DFT results

With r²SCAN+rVV10, we obtain for PtRhSr6 [No. 38] a volume-normalised absorption cross-section of a small spherical particle in water over 400–700 nm of 36 μm²/μm³ and a volume-normalised absorption cross-section of a small spherical particle in water over 700–1350 nm of 8.1 μm²/μm³. With r²SCAN+U, we obtain for Co4Sr3RaO12 [No. 1] an energy above the convex hull of 17 meV/atom, a density of 5.98 g/cm3 and a formation energy per atom including spin-orbit coupling of -1.918 eV per atom.